When the (001) facet of orthorhombic Hf2N3Ti [Immm, orthorhombic] (9.4 Å film) is calculated with DFT (PBEsol), the DOS within ~0.2 eV of EF is 0.479 states/eV per atom.
We ran DFT (PBE) on the (11-20) facet of rhombohedral ScSe2Tl [R-3m, rhombohedral] (5.8 Å film) and found that its calculated Eg is 0.55 eV.
We ran rev-vdW-DF2 on a two-dimensional crystal of monoclinic F3GeTl [P21/m, monoclinic] (1 layer) and found that its CBM effective mass is 0.93 mₑ.
We ran HSE06@PBE on the (10-11) facet of alpha-alumina [R-3c, rhombohedral] (9.9 Å film) and found that its IP is 8.50 eV.
When a sheet of In2SeS [P-3m1] (2 layers) is calculated with PBE+D3(BJ), the IP is 5.79 eV.
We ran DFT (PBEsol) on hexagonal As2Hf3S3 [P-62m, hexagonal] and found that its volume is 19.8 Å3/atom.
We ran DFT (PBEsol) on the neutral Ag vacancy (V_{Ag}) (next to 8 Ag, 2 Al and 2 Cu) in monoclinic Ag7AlCu6 [Pm, monoclinic] (28-atom cell) and found that its average displacement of first-nearest-neighbor atoms away from the defect site is -0.053 angstrom and its largest displacement magnitude among host-lattice atoms is 0.200 angstrom.
When monoclinic As12Fe2Ir2La [C2/m, monoclinic] is calculated with DFT (PBEsol), the calculated Eg is 0.00 eV.
When P substituting for As (P_{As}) in tetragonal As2Ni2Sr [I4/mmm, tetragonal] (under +3% of biaxial strain in the (001) plane (on the ordered crystal's own axes), 25% P) is calculated with WC, the DOS within ~0.4 eV of EF is 0.544 states/eV per atom.
When a (10-10) surface slab of AlSc2 (about 13 Å thick, with Mg for the outermost Sc) is calculated with DFT (PBEsol), the work function Φ is 4.12 eV.
We ran DFT (PBE) on the (010) facet of orthorhombic O4RuTi [Cmmm, orthorhombic] (10.0 Å film) and found that its E_surf is 0.57 J m-2.
We ran DFT (PBEsol) on Mg6SnZnO8 [C2/m] and found that its calculated maximum gap around the Fermi energy is 1.793 eV and its calculated E_LUMO − E_HOMO is 1.793 eV.
We ran PET-OMat-S (machine-learned potential) on P substituting for C (P_{C}) in monoclinic calcium carbide-II (1 in 16) and found that its substitutional energy is 0.93 eV.
When monoclinic GaS6Se3Te9Zn17 [Cm, monoclinic] is calculated with DFT (PBEsol) (remark: doubtful), the largest local spin magnetic moment μ_spin is 0.048 Bohr magnetons.
When the neutral Ti vacancy (V_{Ti}) in FeB-type titanium monosilicide (32-atom cell, Ti-rich) is calculated with DFT (PBEsol), the E_form is 3.47 eV.
We ran DFT (PBEsol) on orthorhombic CSi10Sn [C222, orthorhombic] and found that its average distance from Sn to its 4 nearest neighbors is 2.556 angstrom.